Simulation summary

* isolated neutral Lu–Re diatomic system, lowest state identified, atoms colliding head-on, vs. initial relative kinetic energy: scalar-relativistic CCSD(T) (remark: not checked against measurements; lacks spin-orbit coupling, which matters here) minimum approach distance at an energy of 10 eV 1.630 angstrom, minimum approach distance at an energy of 30 eV 1.426 angstrom, minimum approach distance at an energy of 100 eV 1.188 angstrom